Calculated properties

ωB97M-V//ωB97X-D3(BJ) run on the gas-phase abstraction WH2Cp2 + H → WHCp2 + H2 (remark: this method missed its lab check on activation energies; strong spin-orbit coupling is left out) finished: Δ‡H at 298 K (doublet PES, referenced to separated reactants) = -52.1 kJ/mol
r²SCAN+rVV10 run on a-SiCN:H with 39 at.% H (modeled as Si36N22C28H54), reaction Si-C + HF → Si-F + H-C of one molecule with one Si-C bond, single typical site, bond length 1.91 Å, target Si coordination: 1 N and 3 C, leaving C coordination: 4 Si, angles to the bond at C: 99°, 102°, 108° (remark: not checked against measurements; the glass is a bond-switching model) finished: pre-reaction complex (PRC) formation energy from the free gas molecule and the empty glass host = -0.41 eV
HSE06 run on baddeleyite-type HfO2, Ru(Hf) defect, charge 0, spin 1, about C1 symmetry, nucleus: Ru with 6 O at 1.92 to 2.19 Å, part of the defect and with the most spin finished: spin density integrated over the atom's Voronoi cell = 1.588 electrons, local s-channel spin population (PAW-sphere projection) = 0.007 electrons, p-projected spin magnetization within the atom's PAW sphere = 0.006 electrons, atomic d spin population ρ_d (PAW sphere) = 1.531 electrons, atomic f spin population ρ_f (PAW sphere) = 0.001 electrons
r²SCAN + T-matrix and Boltzmann transport run on 4H-SiC [P63mc], Mo on Si's site, 4H polytype, quasi-cubic (k) Si site, neutral, 2 unpaired electrons, 1e20 defects/cm³, averaged over directions (remark: this method missed its lab check; leaves out scattering by the defect's spin or reorientation) finished: lattice thermal conductivity κ_L at 200 K = 264 W m-1 K-1, lattice thermal conductivity κ_L at 400 K = 129 W m-1 K-1, lattice thermal conductivity κ_L at 600 K = 89.3 W m-1 K-1
r2SCAN run on amorphous-phase In2O3, O atom (bonded to 3 In; 3.34 Å from the defect) at an O vacancy (charge +2; the missing O was bonded to 3 In; nearest metals In at 2.1 Å, In at 2.5 Å, In at 3.3 Å, In at 3.4 Å and In at 3.5 Å) (remark: such values missed their lab check; a learned potential made the glass; includes a lasting rearrangement of the glass) finished: electric quadrupole coupling constant C_Q of the O-17 nucleus = 4.18 MHz, EFG tensor asymmetry = 0.42
r²SCAN+rVV10 run on w-Al0.75Sc0.25N:Ga with Ga at 33.3% of cation sites, relaxed lattice parameters and positions (zero stress), one Al20Ga16Sc12N48 SQS, no configurational averaging finished: mean Born effective charge of aluminum at right angles to the c axis = 2.62 e, mean Born dynamical charge of Al along [0001] or [001] (c axis) = 2.73 e, mean Born effective charge of gallium at right angles to the c axis = 2.66 e, mean Born dynamical charge of Ga along [0001] or [001] (c axis) = 2.77 e, mean Born effective charge of scandium at right angles to the c axis = 3.01 e, mean Born dynamical charge of Sc along [0001] or [001] (c axis) = 3.26 e
LAK on r²SCAN geometries run on low-density amorphous structure of InGaZnO4 at 5.24 grams per cubic centimetre, O atom (bonded to 1 In, 1 Ga and 1 Zn; 3.84 Å from the defect) at an O vacancy (charge 0; the missing O was bonded to 2 In and 1 Ga; nearest metals In at 1.7 Å, In at 1.8 Å, Ga at 2.2 Å, Ga at 2.9 Å and In at 3.4 Å) (remark: such values missed their lab check; a learned potential made the glass) finished: electric quadrupole coupling constant C_Q of the O-17 nucleus = 5.36 MHz
transition-state theory on r²SCAN+rVV10 run on amorphous SiO2 with 4.1 OH/nm², reaction [C2H3O2]* + Hf(NO3)4 → NO3* + [C2H3O2]Hf(NO3)3 at a full inhibitor layer of acetic acid (bound by AcOH + OH* → C2H3O2* + H2O; 3.4 per nm²), less one molecule per cell,, surface cell area 1.45 nm², p = 10 Pa (remark: not checked against measurements; one patch of a glass that a learned potential made; the slab has a lower form; with estimated vibrations) finished: log10(net TOF / s⁻¹) at 150 °C, without competing reactions = -11.5, log10(net TOF / s⁻¹) at 250 °C, without competing reactions = -8.5, log10(net TOF / s⁻¹) at 350 °C, without competing reactions = -7.6
transition-state theory on r²SCAN+rVV10 run on hydroxylated ZrO2(-111) in the monoclinic phase, with 4.5 bridging OH/nm², reaction MoCl5 → MoCl4* + Cl* at a full inhibitor layer of (dimethylamino)trimethylsilane (bound by SiMe3(NMe2) + H* → SiC3H9* + C2H7N; 3.0 per nm²), less one molecule per cell,, surface cell area 1.33 nm², p = 10 Pa (remark: not checked against measurements; with estimated vibrations) finished: lg(A/s⁻¹) for the forward reaction of the adsorbed reactant, T = 400 °C = 13.6, decadic logarithm of the rate coefficient in s⁻¹ for reaction out of the adsorbed state at 400 °C = 9.5
rev-vdW-DF2 run on adlayer of acac on Ni-terminated δ-Ni2Si(100) (axes b < a < c), 1.57 nm² cell, acac: acetylacetonate finished: work function at an adsorbate density of 3.2 nm⁻² = 2.93 eV, q_Bader per adsorbate (average, 3.2 nm⁻²) = -0.86 e, work function at an adsorbate density of 3.8 nm⁻² = 2.94 eV, q_Bader per adsorbate (average, 3.8 nm⁻²) = -0.81 e, work function at an adsorbate density of 4.5 nm⁻² = 3.81 eV, q_Bader per adsorbate (average, 4.5 nm⁻²) = -0.77 e
r²SCAN-D4/SMD//B3LYP-D4 run on aqueous cleavage of the Si-O bond of Si(OH)2-O in the ring Si(OH)2O(Si(OH)2O)3 (a cluster model of SiO2) by F⁻, associative attack at 1 molar etchant, with 3 more water molecules included explicitly (remark: this method missed its lab check) finished: ΔG_RC relative to isolated reactants (T = 25 °C) = -29.8 kJ/mol, Gibbs free energy change at 25 °C from the separated reactants to transition state 1 (Si-F bond-forming step) = 8.5 kJ/mol, free energy of the adduct intermediate relative to the isolated reactants at 25 °C = -7.4 kJ/mol, G(TS2) − G(separated reactants) for the Si–O bond-breaking step at 25 °C = 23.5 kJ/mol, G(product complex) − G(separated reactants) at 25 °C = -12.8 kJ/mol
rev-vdW-DF2 run on 3-atom Ti cluster on the clean buckled-dimer Si(100)-p(2×2) surface, minimum-energy configuration found, non-reacted with the surface (remark: the same calculation in r2SCAN+rVV10 missed its lab check; may include a change of the surface itself; an atom lies within the surface; rests on an intact structure that is metastable against reacting with the surface; the flat form isn't level) finished: binding energy per atom relative to isolated adatoms (positive = bound) = -0.20 eV, detachment energy of one atom to an isolated adatom = 0.40 eV, per-atom energy with the bulk metal as zero = 0.17 eV, per-atom atomization energy of the supported cluster, to free atoms and the bare surface = 5.21 eV